| compound | space group | system | functional | remark | result |
|---|---|---|---|---|---|
| α-quartz SiO2 | P3221 | As on Si's site next to a vacancy of O, charge 0, spin 1/2, about C1 symmetry, nucleus: O with 2 Si at 1.62 to 1.63 Å, 1.63 Å from the atom with the most spin | r²SCAN on HSE06 geometries | - | ¹⁷O quadrupolar coupling constant C_Q -5.30 MHz; Voronoi spin population of the atom 0.039 electrons |
| baddeleyite-type HfO2 | - | oxygen monovacancy, charge -2, spin 1, on the O site with 4 Hf at a mean 2.20 Å, about C1 symmetry, nucleus: O with 4 Hf at 2.11 to 2.25 Å, 4.53 Å from the atom with the most spin | r²SCAN on HSE06 geometries | the ground state is unsure | ¹⁷O quadrupolar coupling constant C_Q 0.46 MHz; Voronoi spin population of the atom 0.043 electrons |
| HfSiO4 | I41/amd | oxygen monovacancy, charge +1, spin 1/2, about Cs symmetry, nucleus: O with 1 Si at 1.66 Å and 2 Hf at 2.14 to 2.26 Å, 3.88 Å from the atom with the most spin | DD-PBE0 on HSE06 geometries | this charge is never the stable one; the sign means little, as η is near 1 | ¹⁷O quadrupolar coupling constant C_Q 3.77 MHz |
| α-Al2O3 | R-3c | Mg on Al's site, charge +1, spin 1, about C1 symmetry, nucleus: O with 3 Al at 1.84 to 1.92 Å and 1 Mg at 1.96 Å, 4.25 Å from the atom with the most spin | PBEsol on HSE06 geometries | the sign means little, as η is near 1 | ¹⁷O quadrupolar coupling constant C_Q 1.54 MHz |
| ZnGaInO4 | P2/m | rhodium at the gallium position, Ga and Zn ordered in rows, charge +1, spin 1/2, about Cs symmetry, nucleus: O with 1 Rh at 1.99 Å and 3 In at 2.22 to 2.28 Å, 1.99 Å from the atom with the most spin | r²SCAN on HSE06 geometries | - | ¹⁷O quadrupolar coupling constant C_Q -4.23 MHz; Voronoi spin population of the atom 0.003 electrons |